Calculated properties

| Compound | Case | Theory | Remark | Result |
|---|---|---|---|---|
| HNMe2 adsorbed on hydroxylated tetragonal SrTiO3(001), SrO-ended, with 3.3 OH that bridge two Sr and 3.3 lattice OH per nm² | coverage 0.83 × 10¹⁴ cm⁻², molecular state | r2SCAN+rVV10 | the real surface's reconstruction is left out; the surface is metastable, as it has a lower form | slab deformation energy 0.13 eV; adsorbate strain energy (distortion/interaction analysis) 0.01 eV; interaction energy of the deformed adsorbate and surface -1.04 eV; nonlocal dispersion contribution to the adsorption energy -0.28 eV |
| step CH3CH(CH3)OH* → CH3CH(CH2)OH* + H* on DMBD-precovered Ru(0001) (1.3 DMBD/nm²) | 1.59 nm² cell, dmbd: 2,3-dimethylbutadiene | harmonic transition-state theory on rev-vdW-DF2 | this method missed its lab check on clean surfaces' barriers; may be too fast, as any rise to the separated fragments isn't counted | log10 of the rate constant of the forward reaction in s⁻¹ at 200 °C 5.5; log10 of the rate constant of the forward reaction in s⁻¹ at 300 °C 6.7; log10 of the rate constant of the forward reaction in s⁻¹ at 400 °C 7.5 |
| ScF3(100) at its fivefold site | ligand transfer F* + In(CH3)3 → CH3* + InF(CH3)2, which hands CH3 to a top Sc atom (originally bonded to 5 F), 1.62 nm² cell | r2SCAN+rVV10 | the product has a lower form | d(C–Sc) of the new bond in the product 2.17 Å |
| water-induced splitting of the Si–N linkage of SiF3-N(SiH3)2 (a molecular model of silicon nitride) in aqueous media | 2 additional explicit water molecules, pure water, associative mechanism | PBE0-D3(BJ)/SMD//B3LYP-D4 | this method missed its lab check | relative free energy ΔG of the adduct INT3 at 25 °C with the separated reactants as reference 13.6 kJ/mol; ΔG_TS4 relative to the sum of the isolated reactants (transfer of 2 H, T = 25 °C) 33.2 kJ/mol; free energy of the adduct INT4 relative to the isolated reactants at 25 °C 8.2 kJ/mol; relative free energy ΔG of the Si–N bond-breaking transition state TS5 at 25 °C (separated reactants taken as zero) 13.3 kJ/mol; relative Gibbs energy of the post-reaction complex (25 °C, separated reactants as zero) -16.4 kJ/mol |
| Cd-doped Si3Ge (P-4m2, 6.25% of Ge sites substituted, 7.5×10²⁰ cm⁻³) | ordered alloy, neutral dopants in a periodic supercell, undoped r2SCAN lattice parameters, without SOC | r2SCAN | not checked against measurements; its carriers are neither clearly free nor bound | energy of the electron valley a fraction 0.33 from Γ toward Z, referenced to the CBM, undoped host 0.189 eV; change on doping in the energy of the conduction valley at 0.33 of the way from Γ to Z relative to the band edge -0.024 eV |
| the reaction SiHI3* → SiI3* + H* on Si-terminated hexagonal MoSi2(10-11) | - | rev-vdW-DF2 | not checked against measurements; the surface itself rearranges; an adsorbate has partly split | reaction energy with each species adsorbed separately -1.34 eV |
| V_O+N near the SiO2/4H-SiC polar-face interfaces | 0.7 Å from interface 2 on the amorphous SiO2 side, C-face (000-1) 4H-SiC/SiO2 interface | r2SCAN | one site in one model; not checked against measurements | passivation reaction energy Er w.r.t. N2 molecules, with the Fermi energy at the centre of the 4H-SiC band gap (negative values exothermic) 0.29 eV; NH3-based passivation reaction energy with 3/2 H2 by-product (negative if exothermic), Fermi energy at mid-gap of 4H-SiC 1.28 eV |
| AlN | Ga_{Al}-Y_{Al} complex, charge +1, spin 1/2, about C1 symmetry, nucleus: Al with 4 N at 1.85 to 1.91 Å, 1.91 Å from the atom with the most spin | PBEsol on HSE06 geometries | the isotropic part lacks core polarization | isotropic hyperfine parameter a for ²⁷Al -16.1 MHz; ²⁷Al anisotropic hyperfine constant b (A∥ = a + 2b) 0.34 MHz |
| F-43m InSb containing 9.0×10²⁰ cm⁻³ of Sn_In defects (6.25% of In sites) | periodically repeated neutral impurity, at the pure host's r2SCAN+rVV10 lattice constants, SOC not included | TASK on r2SCAN geometries | the same calculation in HSE06 missed its lab check; the mass is rough, as the band is strongly mixed; the sampled k-points may miss some valleys | optical m* for n-type carriers 0.220 m0; unscreened free-carrier plasma energy 2.38 eV |
| H interstitial near the HfO2–Ge(001) interface | 0.2 Å into the amorphous HfO2 from interface 1, the upper (001) face of Ge against HfO2, bonded to 1 O at charge +1, bonded to 1 O at charge -1, Fermi level at the VBM of Ge, against H2 molecules | HSE06 | one site in one model; includes a wider rearrangement of the stack; the H stays a proton, with its electrons on the stack's own atoms; not checked against measurements | E_form(q = 0) -0.31 eV; E_form(q = -1) 0.10 eV |
| InP | Sn_{In}-V_{P} complex, charge +1, spin 1/2, about Cs symmetry, nucleus: In with 4 P at 2.55 to 2.57 Å, 7.27 Å from the atom with the most spin, mean of 2 alike | HSE06 | this charge is never the stable one; the isotropic part lacks core polarization | A(¹¹⁵In) principal value (smallest in magnitude) 78.4 MHz; principal ¹¹⁵In hyperfine coupling constant of intermediate magnitude 79.6 MHz; largest-magnitude principal value of the ¹¹⁵In hyperfine tensor 92.9 MHz |
| m-HfO2 | Sn_{Hf}-Ta_{Hf} complex, charge +1, atom: Ta with 7 O at 1.94 to 2.23 Å, part of the defect | r2SCAN | - | ground-state q_Bader(Ta) 2.94 e |
| near-interface Ga vacancy, HfO2 on (110) GaAs | 3.3 Å from interface 2 on the GaAs side, lower GaAs (110) abutting HfO2, 4×As coordination | HISS | one site in one model; a broken-symmetry spin state; the same calculation in HSE06 missed its lab check | effective correlation energy U_eff at charge state -1 0.43 eV; effective correlation energy U_eff at charge state -2 0.27 eV |
| amorphous indium-zinc oxide (2:1 In:Zn) | O atom (bonded to 4 In; 2.59 Å from the defect) at an O vacancy (charge 0; the missing O was bonded to 3 In and 1 Zn; nearest metals In at 1.6 Å, Zn at 1.8 Å, In at 2.0 Å, In at 2.9 Å and In at 3.7 Å) | r2SCAN | such values missed their lab check; a learned potential made the glass; includes a lasting rearrangement of the glass | C_Q (e²qQ/h) of ¹⁷O 2.66 MHz; asymmetry parameter of the nuclear quadrupole interaction 0.66 |
| single Au adatom on clean TaC(100) | - | r2SCAN+rVV10 | this method missed its lab check on metal adatoms | adatom adsorption energy, E_ads = E(slab+atom) − E(slab) − E(atom) -2.892 eV |
| bromellite (BeO) | B_{Be}, q = -1 | r2SCAN | - | average Bader charge of 2 O atoms 1.5 Å from the defect center -1.68 e; Bader charge on a single O atom at 1.6 Å from the defect centre -1.70 e; average Bader charge of 2 Be atoms 1.8 Å from the defect center 1.70 e; average Bader charge of 2 Be atoms 2.4 Å from the defect center 1.72 e; average Bader charge of 3 O atoms 2.6 Å from the defect center -1.71 e; Bader charge on a single O atom at 2.7 Å from the defect centre -1.74 e |
| polar tetragonal (P4mm) KNbO3(001) slab between the (001) faces of two short-circuited vanadium electrodes | 17 cation planes thick, ending in KO, bcc V strained to fit the film, started as one domain, polarity named as it started | r2SCAN+rVV10 | not checked against measurements; the electrode is strained by up to 5.8%; the film split into two opposed domains, so its polarization and field are only means; sensitive to the k-mesh; carriers spilled into the film in r2SCAN+rVV10, so barriers and fields reflect a pinned band edge, not the interface; rough, as the potential in the film isn't linear | electric displacement field (D) at the film midplane 9.3 μC/cm² |
| amorphous gallium-zinc oxide (1:2 Ga:Zn) | H atom (of a hydroxyl; nearest O at 0.974 and 1.77 Å; its O has Zn at 1.94 Å (which has 4 O), Zn at 2.11 Å (4 O)) at interstitial H (charge -1; as a hydroxyl; nearest metals Zn at 2.4 Å, Ga at 2.6 Å, Zn at 2.6 Å, Ga at 2.6 Å and Zn at 3.0 Å) | LAK on r2SCAN geometries | such values missed their lab check, which had only other elements; a learned potential made the glass; metals trap two of the electrons, and in HSE06 such forms are almost never as stable as charge +1 | ²H quadrupole coupling constant C_Q 0.259 MHz; asymmetry parameter of the nuclear quadrupole interaction 0.05 |
| amorphous InGaZnO4 of low density (5.24 g/cm³) | O atom (of a hydroxyl; neighbours In at 2.17 Å (which has 6 O), In at 2.17 Å (6 O); H at 0.973 Å; 0.97 Å from the defect) at interstitial H (charge +1; as a hydroxyl; nearest metals In at 2.4 Å, In at 2.6 Å, Ga at 2.9 Å, Ga at 3.0 Å and Zn at 3.2 Å), 1 eV broadening, energy scale calibrated to ZnO's measured peak | r2SCAN with half a core hole | such values missed their lab check; a learned potential made the glass | E_onset (O K-edge, σ = 0.25 Mb) 533.40 eV; O K-edge absorption centroid position in the 528–548 eV window 539.69 eV; O K-edge XAS peak position (1st of 3 peaks) 535.3 eV; E_peak (O K-edge XAS, 2nd of 3 peaks) 537.2 eV; hν at O K-edge XAS peak 3 of 3 541.3 eV |
| GaN | Ca_{Ga}-H_{i} complex, lowest formation energy configuration for each q | HSEsol | not checked against measurements | defect relaxation volume for q = 0 12.5 Å^3; slope of the defect formation energy versus biaxial strain in the (001) plane (tensile positive) for charge state 0 -278 meV/%; strain sensitivity of the defect formation energy under [100] uniaxial tensile stress, signed minimum over orientations (q = 0) -99 meV/%; strain derivative of the defect formation energy for uniaxial stress along [100] (tensile strain positive), charge state 0, maximum over defect orientations -90 meV/% |
| gas-phase ion-pair formation e⁻ + HfCl(NMe2) → HfCl⁻ + NMe2⁺ (rearranged) + e⁻ | - | CCSD(T)//ωB97X-D3(BJ) | not checked against measurements; the spin-orbit correction may lower a closed shell slightly too much | 0 K thermochemical limit for the reaction 9.54 eV |
| Pca2₁ Hf0.5Zr0.5O2 with 6.25% Al on cation sites and 3.12% H on anion sites | relaxed lattice parameters and positions (zero stress), one Hf15Zr15Al2O62H2 SQS, no configurational averaging | HSE06 | not checked against measurements | theoretical Eg (counting any defect levels) 5.5 eV |
| Ga(OH)F(H2O)-NHGa(OH)2(H2O)(aq) | before the bond indicated by the dash is attacked | B3LYP-D4/C-PCM | - | Ga–N distance to the leaving group 1.970 Å |
| bare zinc-blende ZnS(110) | etch step CH2F2(g) → CH2F (on 1 S) + F (on 1 Zn) (CH2F2 breaking its C-F bond), 1.22 nm² cell | rev-vdW-DF2//r2SCAN+rVV10 | not checked against measurements | initial-state adsorption energy E_ads (negative values indicate binding) -0.30 eV; product energy with respect to the separated reactants 0.08 eV |